Calculated properties

Formula, Symmetry, Case, Method, Result
Li4Fe2Ti2O9, Cmmm, compare: mixture, RPBE, RPBE equilibrium volume 10.50 Å³/atom; energy of formation E_f at the RPBE level -2.054 eV atom⁻¹; largest magnetic moment on any atom in GGA-RPBE 3.59 μB
Tl₂Hg₃Se₄, #15, -, r2SCAN, E_form -0.3 eV atom⁻¹
CaErNi₄, #216, -, PBE, volume 15 Å³/atom
NCl5, R3m, -, r²SCAN+D3, calculated direct band gap 2.40 eV